compound & space group & system & functional & calculated electronic band gap [eV] \\
\hline
Y$_5$NiSe$_4$ & I4/m, #87 & biaxially strained by +0.8% in the (001) plane & HISS & 0.00 \\